DFT results

When BeInAlTeSe₃ [No. 1] (P = 1.5 GPa) is calculated with DFT (r2SCAN), the lowest q = 0 optical phonon frequency ν_opt (minus sign if imaginary) is 69.59 cm-1, the relative permittivity εr (electronic contribution, averaged over directions) is 6.624 and the polarization-averaged long-wavelength refractive index is 2.574.
When HgSbAs [No. 160] is calculated with DFT (PBEsol), the lowest q = 0 optical phonon frequency ν_opt (minus sign if imaginary) is 46.03 cm-1.
We ran DFT (r2SCAN) on Sc₃LiAl₂ [No. 123] and found that its lowest q = 0 optical phonon frequency ν_opt (minus sign if imaginary) is 110.4 cm-1.
When Zr₂SiAsTe₂ [No. 115] ((001) in-plane biaxial strain of +2.25%) is calculated with rVV10, the lowest q = 0 optical phonon frequency ν_opt (minus sign if imaginary) is 64.06 cm-1.
When W₂GaC [No. 194] (P = 3 GPa) is calculated with hybrid DFT (HSE06), the lowest q = 0 optical phonon frequency ν_opt (minus sign if imaginary) is 60.85 cm-1.
When Nb₄Cr [No. 87] is calculated with DFT (r2SCAN), the lowest q = 0 optical phonon frequency ν_opt (minus sign if imaginary) is 148.8 cm-1.
When WO₂Cl₂ (tungsten dichloride dioxide) [No. 26] ((100) in-plane biaxial strain of -2%) is calculated with r²SCAN+rVV10, the lowest q = 0 optical phonon frequency ν_opt (minus sign if imaginary) is 45.69 cm-1.
When In₂Ga₂BAs₅ [No. 119] ([110] axis strained uniaxially by +3%) is calculated with DFT (r2SCAN), the lowest q = 0 optical phonon frequency ν_opt (minus sign if imaginary) is 46.08 cm-1.
We ran DFT-LDA on 1T-titanium diselenide and found that its lowest q = 0 optical phonon frequency ν_opt (minus sign if imaginary) is 144.2 cm-1.
When HSbS₂ [No. 12] is calculated with HSE06+D3(BJ), the lowest q = 0 optical phonon frequency ν_opt (minus sign if imaginary) is -51.46 cm-1.
We ran HISS on Hf₃Sn [No. 221] (using the Ti₃Sn cell parameters) and found that its lowest q = 0 optical phonon frequency ν_opt (minus sign if imaginary) is 163.7 cm-1.
We ran rVV10 on TiSTe [No. 187] (P = 6 GPa) and found that its lowest q = 0 optical phonon frequency ν_opt (minus sign if imaginary) is 37.47 cm-1.
When Bi₂OS₂ [No. 72] (+4.5% [100]/[001] shear strain) is calculated with r²SCAN+D3(BJ), the lowest q = 0 optical phonon frequency ν_opt (minus sign if imaginary) is 15.10 cm-1, the relative permittivity εr (electronic contribution, averaged over directions) is 11.63 and the polarization-averaged long-wavelength refractive index is 3.410.
When ordered Nb₀.₄Ta₀.₆ [No. 12] (using the Nb₂Mo₃ cell parameters) is calculated with PET-OMat-S (machine-learned potential), the lowest q = 0 optical phonon frequency ν_opt (minus sign if imaginary) is 89.63 cm-1.
We ran PET-OMAD-S (machine-learned potential) on TiIrCu [No. 63] and found that its lowest q = 0 optical phonon frequency ν_opt (minus sign if imaginary) is 42.78 cm-1.
When MgBr₂ (magnesium bromide) [No. 166] is calculated with optPBE-vdW, the lowest q = 0 optical phonon frequency ν_opt (minus sign if imaginary) is 89.14 cm-1.